r²SCAN predicts that Li₂MgO₂ in Ibca has a formation energy of -2.30 eV per atom.
SCAN predicts that Hf₈Cu₅Pb₂ in Cmmm has a density of 12.53 g/cm³ and a states at Fermi level of 0.56 per eV per atom.
r²SCAN predicts that TiRe4Si in Cmmm has a volume of 14.1 Å³ per atom.
r²SCAN gives the (100) face of In₂Nb₃Mo₃O₁₂ in Pmm2 a surface energy of 0.10 J/m².
HSE gives Zn₄Sb₂Te₃ in I4₁/amd a theoretical band gap of 0.29 eV.
r²SCAN gives Ba₄As₂Se in Pnma a formation energy of -1.61 eV per atom.
r2SCAN+rVV10 predicts that CsKAl₆O₄N₄ in I-42d has a volume of 12.3 Å³ per atom.
r2SCAN, against HSE06's band edges gives Ba on the K site in KBaVO₄ in Pnma a defect's donor level, below the conduction-band bottom of 1.41 eV and a defect's deepest level, from the nearer band edge of 1.41 eV.
r²SCAN predicts that CaYPt₄Si₄ in P4mm has a volume of 17.3 Å³ per atom.
r²SCAN gives Na₃Ru₄O₁₂ in R-3 a shear modulus of 34 GPa and a Young's modulus of 89 GPa.
r2SCAN+rVV10 gives a neutral Te vacancy in InTe in Fm-3m (Te-rich) a formation energy of 1.45 eV.
GGA-PBEsol predicts that NaCl-type hafnium carbide has a volume of 12.2 Å³ per atom.
a fit to the RPA's screening (on r2SCAN's bands) predicts that Bi₂Ge₃O₉ in P6₃/m has an inverse range of the screening of 1.30 Å⁻¹.
r²SCAN predicts that Li4SrCu3F12 in Im-3 has a volume of 10.2 Å³ per atom.
r²SCAN gives Na₄RuIr₃Ge₄ in P-42m a volume of 19.6 Å³ per atom.
r2SCAN+rVV10 predicts that NaTa₃N₄ in P-3m1 has a net magnetic moment of 0.00 μB per atom.